| crystal | symmetry | functional | bulk modulus [GPa] |
|---|---|---|---|
| Fe₂O(NO₃)₄ | C2 | r2SCAN+U+rVV10 | 29 |